| crystal | symmetry | system | method | remark | E_form [eV] |
|---|---|---|---|---|---|
| ordered GaP0.5Sb0.5 | R3m | neutral Sb self-interstitial, 28-atom supercell, elemental reference states | DFT (PBE) | - | 2.8 |
| CuAl5 | Cmmm | neutral Cu vacancy defect, Al-rich environment, 36 atoms per supercell | rev-vdW-DF2 | doubtful: it includes the strain energy of another functional's geometry | 0.6 |
| ilmenite-type LiTaO3 | - | neutral O self-interstitial, 40-atom supercell, elemental reference states | DFT (PBEsol) | doubtful: it includes the strain energy of another functional's geometry | 0.9 |
| HfSnGe2Si2N8 | P1 | neutral Ge vacancy defect (site 1 of 2), 28-atom supercell, elemental reference states | DFT (PBEsol) | - | 6.0 |